DFT results

1. substitutional Sn at a lattice site 4.5 Å below the stepped Rh(211) surface: rev-vdW-DF2 (remark: this method missed its lab check on pure metals) substitutional energy of Sn at the Rh site (reference states: crystalline α-Sn and Rh) -0.35 eV
2. substitutional In at the Ni site 4.2 Å below the Al/Ni-terminated NiAl(110) surface: RPBE on rescaled rev-vdW-DF2 geometries (remark: the same calculation in rev-vdW-DF2 missed its lab check on pure metals) incorporation energy of In in place of Ni (In supplied by gaseous InH3 minus 3/2 H2, removed atom added to the ferromagnetic Ni crystal) 1.49 eV
3. NiSi(111) slab with one C atom substituted at the Ni site 4.0 Å below its Ni/Si-terminated surface, indexed with b < a < c, C off-site after relaxation: rev-vdW-DF2 (remark: this method missed its lab check on pure metals) substitution energy E_sub with μ_C = E(CH4) − 2 E(H2) in the gas phase and μ_Ni from FM bulk Ni 3.95 eV
4. Co substituting for one Al atom at a depth of 4.7 Å in Al(111): BEEF-vdW on rescaled rev-vdW-DF2 geometries (remark: the same calculation in rev-vdW-DF2 missed its lab check on pure metals; a lower magnetic state may have been missed) energy of substituting an atom from ferromagnetic solid cobalt for aluminum, with the removed atom going to solid aluminum -0.62 eV
5. Cl in place of one Si atom 4.5 Å below the Si-terminated hexagonal MoSi2(10-11) surface: rev-vdW-DF2 (remark: this method missed its lab check on pure metals) energy to replace one silicon atom with chlorine, referred to gaseous HCl less half a molecule of H2 and to solid silicon 4.02 eV
6. S-substituted Al3Ta(110) (Al-terminated, one Al → S, site depth 5.3 Å): r²SCAN+rVV10 on rescaled rev-vdW-DF2 geometries (remark: the same calculation in rev-vdW-DF2 missed its lab check on pure metals) formation energy of substitutional S on the Al site relative to H2S(g) − H2(g) and Al(s) 1.96 eV
7. Al on Ta's site in amorphous Ta50Si20N30, mean over sites: RPBE on r²SCAN geometries (remark: not checked against measurements; a learned potential made the glass) substitutional formation energy referenced to bulk Al and bulk Ta 0.78 eV
8. S_Ru substitutional defect in the outermost plane of the stepped Ru(10-15) facet: RPBE on rescaled rev-vdW-DF2 geometries (remark: the same calculation in rev-vdW-DF2 missed its lab check on pure metals) formation energy of substitutional S on the Ru site relative to H2S(g) − H2(g) and Ru(s) -1.48 eV, energy of segregation from the corresponding site 3.9 Å deep to this site (negative if favorable) -3.74 eV
9. TiSi(210) slab with one O atom substituted at the Si site 0.7 Å below its Si/Ti-terminated surface, axes b < c < a, O relaxes off the site: BEEF-vdW on rescaled rev-vdW-DF2 geometries (remark: the same calculation in rev-vdW-DF2 missed its lab check on pure metals) formation energy of substitutional O on the Si site relative to H2O(g) − H2(g) and Si(s) 0.26 eV, energy of segregation from the corresponding site 5.0 Å deep to this site (negative if favorable) -0.50 eV
10. N in place of one Cu atom 3.7 Å below the Cu(110) surface, N relaxes off the site: rev-vdW-DF2 (remark: this method missed its lab check on pure metals) formation energy of substitutional N at the Cu site relative to NH3(g) − 3/2 H2(g) and Cu(s) 3.49 eV
11. substitutional Mo at the Si site 2.6 Å below the Si-terminated (011) surface of MnP-type RhSi, b < a < c setting: r²SCAN+rVV10 on rescaled rev-vdW-DF2 geometries (remark: the same calculation in rev-vdW-DF2 missed its lab check on pure metals) formation energy of substitutional Mo on the Si site (referenced to the elemental solids) 2.99 eV
12. Ni in place of one Ir atom 0.6 Å below the Si-terminated IrSi(011) surface, axes b < a < c: rev-vdW-DF2 (remark: this method missed its lab check on pure metals) energy of substituting an atom from ferromagnetic solid nickel for iridium, with the removed atom going to solid iridium -0.04 eV, energy of segregation from the corresponding site 3.5 Å deep to this site (negative if favorable) -0.04 eV
13. B in place of one Ir atom 3.8 Å below the Ir(100) surface, B relaxes off the site: BEEF-vdW on rescaled rev-vdW-DF2 geometries (remark: the same calculation in rev-vdW-DF2 missed its lab check on pure metals; the real surface reconstructs, unlike this one) formation energy of substitutional B at the Ir site relative to BH3(g) − 3/2 H2(g) and Ir(s) 0.73 eV
14. TiAl(110) (γ phase, Al termination) with As on one top-plane Al site, indices given with respect to the four-atom unit cell: r²SCAN+rVV10 on rescaled rev-vdW-DF2 geometries (remark: the same calculation in rev-vdW-DF2 missed its lab check on pure metals; the slab may have a lower magnetic state) formation energy of substitutional As at the Al site relative to AsH3(g) − 3/2 H2(g) and Al(s) -1.92 eV, energy of segregation from the corresponding site 5.5 Å deep to this site (negative if favorable) -0.93 eV
15. Pt in place of one Mo atom 0.7 Å below the Mo(111) surface: RPBE on rescaled rev-vdW-DF2 geometries (remark: the same calculation in rev-vdW-DF2 missed its lab check on pure metals) formation energy of substitutional Pt on the Mo site (referenced to the elemental solids) -0.62 eV, energy of segregation from the corresponding site 5.2 Å deep to this site (negative if favorable) -1.14 eV
16. one F dopant at a first-layer Pt lattice site of the Pt(111) slab, F does not stay on-site when relaxed: BEEF-vdW on rescaled rev-vdW-DF2 geometries (remark: the same calculation in rev-vdW-DF2 missed its lab check on pure metals) energy to replace one platinum atom with fluorine, referred to gaseous HF less half a molecule of H2 and to solid platinum 1.38 eV, energy of segregation from the corresponding site 4.6 Å deep to this site (negative if favorable) -1.52 eV